Simulation summary

bismuth- and potassium-codoped perovskite SrHfO₃, 1 Bi and 1 K for Sr per 8 formula units (lowest arrangement found, stress-free, space group Pm, pseudocubic axes a ≤ b ≤ c) was studied in r²SCAN+rVV10 (remark: not checked against measurements), where its lattice parameter along the a axis equals 4.059 angstrom, its cell length b equals 4.082 angstrom, its c equals 4.083 angstrom, its Vf.u. equals 67.66 Å^3, its mean bridging-anion bond angle between neighbouring octahedra equals 157.3 degrees and its maximum deviation from 90° of the angles between lattice vectors equals 0.2 degrees. A Zn atom (bonded to 4 O; to 3 O without the defect; 3.82 Å from the defect) at interstitial H (charge -1; as H on metal; nearest metals Zn at 1.6 Å, Zn at 1.8 Å, Zn at 3.0 Å, Zn at 3.0 Å and Zn at 3.2 Å) in amorphous gallium-zinc oxide (1:5 Ga:Zn) was studied in HSE06 on r²SCAN geometries (remark: such values missed their lab check; a learned potential made the glass; usually not the lowest form at this charge), where its C_Q (e²qQ/h) of ⁶⁷Zn equals 17.2 MHz. Within r2SCAN meta-GGA, ZrC (Fm-3m) (in tension along [111], other stresses relaxed) (remark: not checked against measurements; in r2SCAN an instability sets in before the peak) is found to have an engineering strain corresponding to the ideal tensile strength of 35 %. Within ωB97M-V/SMD//B3LYP-D4, TS4 of Zr-O bond breaking in Zr(OH)₃-OZr(OH)₃ (ZrO₂ cluster model) by H₃PO₄ in water (1 further explicit water, etchant at 1 mol/L, a path on which the metal first binds the new group; at this point: Zr-O breaks) is found to have a WBI of the Zr–O bond to the leaving group of 0.06, a partial charge on the central Zr from IAO population analysis of 1.81 e and an IAO partial charge of the leaving oxygen atom of -0.82 e. The Fe_B defect in c-boron nitride (charge -1, spin 2, about D2d symmetry, nucleus: B with 4 N at 1.56 to 1.57 Å, 3.61 Å from the atom with the most spin, mean of 6 alike) was studied in PBEsol on HSE06 geometries (remark: not a gapped ground state in this method), where its ¹¹B isotropic HFCC equals -0.06 MHz, its b(¹¹B) (A∥ = a + 2b) equals 0.51 MHz, its ¹¹B quadrupolar coupling constant CQ equals -0.17 MHz and its Voronoi spin population of the atom equals 0.001 electrons. Within PBEsol on HSE06 geometries, an O vacancy (charge 0; 0.1 Å into the amorphous SiO2 from the SiO2/HfO2 interface nearest the channel's upper face; nearest its centre are Si at 1.2 Å, Hf at 1.9 Å and O at 2.3 Å) in a stack of HfO2/SiO2 on Si(001) (remark: atoms' shifts narrowly missed their lab check; one small model of the interface) is found to have a defect-induced O 1s BE shift without final-state effects (one atom 3.7 Å from the defect center, higher signed value of the 2 site types there) of 0.18 eV, a Si 2p ΔBE due to the defect (initial state, single atom, r = 3.8 Å from the defect centre) of -0.08 eV, a Si 2p ΔBE due to the defect (initial state, single atom, r = 3.9 Å from the defect centre) of 0.00 eV and a Hf 4f ΔBE due to the defect (initial state, single atom, r = 3.9 Å from the defect centre) of 0.02 eV. A Si dangling bond (backed by two Si and one Ge, a model of the Pb1 centre) with added NH2 near the interface of Si₀.₇₅Ge₀.₂₅(001)/SiO₂ interface with Si₀.₇₅Ge₀.₂₅ pseudomorphically strained to Si (1.0 Å into the Si0.75Ge0.25 from interface 1) was studied in r2SCAN meta-GGA (remark: one site in one model; the site was built around H, so may be tight; a lower structure may be missing; the passivant also bonds to other atoms; its depth differs with its charge; not checked against measurements), where its energy of the passivation reaction with N₂ and H₂ molecules as atom reservoirs, Fermi level at the mid-gap of Si₀.₇₅Ge₀.₂₅, exothermic < 0 equals -2.18 eV and its defect passivation reaction energy from NH₃ evolving 1/2 H₂, exothermic negative, EF at midgap of Si₀.₇₅Ge₀.₂₅ equals -1.19 eV. The reaction As2(g) → As2* (adsorption of a growth species) on bare GaP(110) (1.25 nm² cell) was studied in r²SCAN+rVV10, where its shortest bond from the adsorbed As to the surface's P equals 2.37 Å and its shortest bond from the adsorbed As to the surface's Ga equals 2.48 Å.